Calculations on a Be<sub>B</sub>-Be<sub>B</sub> pair in h-boron nitride (space group P6<sub>3</sub>/mmc) (at the measured lattice, charge 0, spin 1, about C1 symmetry, nucleus: B with 3 N at 1.42 to 1.44 Å, 1.42 Å from the atom with the most spin) with DFT-HSE06 (remark: in a test radical the isotropic part was over 25% off the all-electron value) yield a principal ¹¹B hyperfine value (smallest in size) of -7.49 MHz, a principal ¹¹B hyperfine value (middle in size) of -13.0 MHz, a principal ¹¹B hyperfine value (largest in size) of -13.4 MHz and a core-polarization part of the isotropic ¹¹B hyperfine coupling of 0.65 MHz.